compound; space group; case; experiment; theory; remark; result
triclinic C₂₅H₂₀BrNO₃; P1; pressure: 1.5 GPa; -; rVV10; -; lowest zone-center optical phonon frequency (negative if imaginary) 22.78 cm^-1
monoclinic C₅H₄N₂O₂; P2₁/m; -3% uniaxial deformation along [010]; -; HSE06+D3; -; "calculated smallest direct gap 4.388 eV; strain energy per atom 0.859 meV atom⁻¹; σ (uniaxial, tension positive) -0.754 GPa"
hcp iron; P6₃/mmc; -; Fe (bcc, Im-3m): bulk modulus = 168.3 GPa; MEAM (force field); -; bulk modulus B0 174 GPa
cubic Li₉NTe₃; Pm-3m; -; -; DFT-PBEsol; without LO-TO splitting; highest Γ-point phonon frequency 500 cm^-1
SrMoO3; Imma; -0.8% biaxial strain in the (001) plane; unstrained SrMoO3 (perovskite, Pm-3m): density = 6.12 g/cm³ (from unit-cell volume); DFT (r2SCAN); -; "lattice parameter along the a axis 5.570 Å; b lattice parameter 7.877 Å; unit-cell parameter c 5.660 Å; density 6.194 g/cm^3; nearest-neighbor distance averaged over all atoms 2.125 Å; distance from Sr to its farthest first-shell neighbor 2.955 Å"
Nb2PtNiCu2Al2; P-4m2; -; -; DFT (r2SCAN); -; "density 9.027 g/cm^3; nearest-neighbor distance averaged over all atoms 2.619 Å; lattice parameter along the a axis 4.266 Å; unit-cell parameter c 6.275 Å; average Nb-site bond length (14 nearest neighbors) 2.824 Å"
monoclinic AlPSe; P2₁/m; -; -; MACE-MPA-0+D3(BJ) (machine-learned potential); -; lowest zone-center optical phonon frequency (negative if imaginary) 85.07 cm^-1
zinc silicate-V; Imma; biaxially strained by +1.5% in the (001) plane; unstrained Zn2SiO4 (willemite, R-3): band gap = 5.4 eV; DFT (r2SCAN); -; calculated band-gap energy 2.9 eV